{"formula": "α-aluminium oxide", "sg": "No. 167", "case": "Ba_{Al}, off-centre Ba configuration, q = -1, n_def = 1 × 10^20 cm^-3, phonon–electron scattering omitted", "xc": "r2SCAN + T-matrix and Boltzmann transport", "remark": "this method missed its lab check on dopants that give free carriers; the defect's scattering is probably a little low", "mean defect-induced phonon scattering rate at 2 THz [ns⁻¹]": 2.9, "mean defect-induced phonon scattering rate at 3 THz [ns⁻¹]": 34, "mean defect-induced phonon scattering rate at 4 THz [ns⁻¹]": 400, "mean defect-induced phonon scattering rate at 6 THz [ns⁻¹]": 160, "mean defect-induced phonon scattering rate at 8 THz [ns⁻¹]": 190, "mean defect-induced phonon scattering rate at 12 THz [ns⁻¹]": 260}